When the etch step (*NH)(*O)2SiF + HF(g) → (*NH)(*O)SiF2 + *OH (HF breaking the Si-O back bond; NH in place of one of the site's O neighbours) on α-cristobalite SiO2(101) at a single-silanol coverage of 4.9 groups/nm² (1.63 nm² slab model) is calculated with transition-state theory on r2SCAN+rVV10 (remark: this method missed its lab check on barriers), the log10(r/s⁻¹) for barrier crossing per vacant site from the gas at 1 Torr and 250 °C is -5.6, the log10(r/s⁻¹) for barrier crossing per vacant site from the gas at 1 Torr and 600 °C is -2.4, the log10 of the forward rate constant (s⁻¹) at 25 °C, starting from the adsorbed reactant is -12.3, the log10 of the forward rate constant (s⁻¹) at 250 °C, starting from the adsorbed reactant is -1.9 and the log10 of the forward rate constant (s⁻¹) at 600 °C, starting from the adsorbed reactant is 3.7.
We ran transition-state theory on rev-vdW-DF2//r2SCAN+rVV10 on the etch step (*O)(*Si)(*SiCl)SiCl + HCl(g) → (*O)(*SiCl)SiCl2 + *SiH (HCl breaking the Si-Si back bond; O inserted in one of its back bonds) on Si(100)-(2×1), with one Cl on each dimer atom (1.18 nm² cell) (remark: r2SCAN+rVV10 missed its lab check on barriers; a lower path may exist) and found that its log10(r/s⁻¹) for barrier crossing per vacant site from the gas at 1 Torr and 25 °C is -23.8, its log10(r/s⁻¹) for barrier crossing per vacant site from the gas at 1 Torr and 250 °C is -12.2, its log10(r/s⁻¹) for barrier crossing per vacant site from the gas at 1 Torr and 600 °C is -5.9 and its log10 of the forward rate constant (s⁻¹) at 25 °C, starting from the adsorbed reactant is -17.6.
We ran transition-state theory on ωB97M-V//r2SCAN+rVV10 on the etch step *Hf + *OH + HCl(g) → *Hf-Cl + H2O(g) (HCl turning OH into H2O) on aminated monoclinic-phase HfO2(001) whose surface holds 3.8 bridging NH2 and 3.8 bridging OH per nm² (A = 1.06 nm² per surface cell) (remark: not checked against measurements; the products lie above the transition state; the surface is metastable, as it has a lower form) and found that its log10(rate/s⁻¹) per free site, from the gas at 1 Torr and 25 °C is 3.4, its log10(rate/s⁻¹) per free site, from the gas at 1 Torr and 250 °C is 3.0, its log10(rate/s⁻¹) per free site, from the gas at 1 Torr and 600 °C is 2.8, its base-10 logarithm of the forward rate constant in s⁻¹ at 25 °C, with the adsorbed state as the initial state is 9.2 and its base-10 logarithm of the forward rate constant in s⁻¹ at 250 °C, with the adsorbed state as the initial state is 10.4.
When the etch step Cl2(g) → Cl (on 1 Mg) + Cl (on 1 O) (Cl2 breaking its Cl-Cl bond) on clean MgO(100) surface (1.41 nm² slab model) is calculated with transition-state theory on rev-vdW-DF2//r2SCAN+rVV10 (remark: not checked against measurements; a lower path may exist), the log10(r/s⁻¹) for barrier crossing per vacant site from the gas at 1 Torr and 250 °C is 0.0, the log10(r/s⁻¹) for barrier crossing per vacant site from the gas at 1 Torr and 600 °C is 1.1, the log10 of the forward rate constant (s⁻¹) at 25 °C, starting from the adsorbed reactant is -3.0, the log10 of the forward rate constant (s⁻¹) at 250 °C, starting from the adsorbed reactant is 3.7 and the log10 of the forward rate constant (s⁻¹) at 600 °C, starting from the adsorbed reactant is 7.2.
We ran transition-state theory on rev-vdW-DF2//r2SCAN+rVV10 on the reaction PH3(g) → PH2* + H* (dissociative adsorption) at the two atoms of one dimer (bare Ge and bare Ge) on otherwise H-covered Ge(001)-2×1 (2.56 nm² cell) (remark: r2SCAN+rVV10 missed its lab check on barriers) and found that its log10(rate/s⁻¹) per free site from the gas at 1 Torr, 300 °C is 1.9, its log10(rate/s⁻¹) per free site from the gas at 1 Torr, 400 °C is 1.9, its log10(rate/s⁻¹) per free site from the gas at 1 Torr, 500 °C is 2.0, its base-10 logarithm of the rate constant (s⁻¹) at 300 °C, with the adsorbed state as the initial state is 5.6, its base-10 logarithm of the rate constant (s⁻¹) at 400 °C, with the adsorbed state as the initial state is 6.6 and its base-10 logarithm of the rate constant (s⁻¹) at 500 °C, with the adsorbed state as the initial state is 7.3.
When the reaction PH3(g) → PH2* + H* (dissociative adsorption) at the two atoms of one dimer (bare Si and bare Si) on clean Si(001)-(2×1) with one Ge atom in the nearest equivalent top-layer site not bonded to the reaction site (lateral cell area of 2.36 nm²) is calculated with transition-state theory on r2SCAN+rVV10 (remark: this method missed its lab check on barriers), the log10(rate/s⁻¹) per free site from the gas at 1 Torr, 1000 °C is 4.5.
We ran transition-state theory on rev-vdW-DF2//r2SCAN+rVV10 on the etch step (*N)2(*NH)SiF + CH2F2(g) → (*N)2SiF2 + *NH(CH2F) (CH2F2 breaking the Si-N back bond (to *NH)) on β-Si3N4(0001) with a NH2 coverage of 6.0 nm⁻² and a NH coverage of 6.0 nm⁻² (A = 1.50 nm² per surface cell) (remark: r2SCAN+rVV10 missed its lab check on barriers) and found that its log10(rate/s⁻¹) per free site, from the gas at 1 Torr and 25 °C is -60.6, its log10(rate/s⁻¹) per free site, from the gas at 1 Torr and 250 °C is -34.4, its log10(rate/s⁻¹) per free site, from the gas at 1 Torr and 600 °C is -20.3, its base-10 logarithm of the forward rate constant in s⁻¹ at 25 °C, with the adsorbed state as the initial state is -53.8 and its base-10 logarithm of the forward rate constant in s⁻¹ at 250 °C, with the adsorbed state as the initial state is -26.4.
When the reaction O-GaMe2* + H2O → O-GaMe(OH)* + CH4 (co-reactant's ligand exchange; following O-H* + GaMe3 → O-GaMe2* + CH4; the grafted Ga is bonded to one O and one OH of the surface) on hydroxylated rutile SnO2(110) at terminal and bridging OH coverages of 4.7 and 4.7 per nm² (lateral cell area of 1.29 nm²) is calculated with transition-state theory on RPBE//r2SCAN+rVV10 (remark: r2SCAN+rVV10 missed its lab check on barriers; sensitive to the slab's thickness), the log10(rate/s⁻¹) per free site from the gas at 1 Torr, 100 °C is -9.7, the log10(rate/s⁻¹) per free site from the gas at 1 Torr, 200 °C is -7.0, the log10(rate/s⁻¹) per free site from the gas at 1 Torr, 300 °C is -5.3, the log10(rate/s⁻¹) per free site from the gas at 1 Torr, 400 °C is -4.1, the base-10 logarithm of the rate constant (s⁻¹) at 100 °C, with the adsorbed state as the initial state is -2.8 and the base-10 logarithm of the rate constant (s⁻¹) at 200 °C, with the adsorbed state as the initial state is 0.7.